First-principles data

AcSbSiO6 in No. 149 | r²SCAN | density 6.60 g/cm³ | energy above competing phases 38 meV/atom | cohesive energy 5.79 eV/atom